Formula; Space group; Functional; E_form [eV atom⁻¹]
Cs₂KInF₄; #8; DFT-HSE06; -2.49